Compound, Symmetry, Case, Functional, Net magnetic moment [μB/atom]
CoRuCuAl2, Pmn21, 2 + 2 superlattice, GGA-PBEsol, 0.0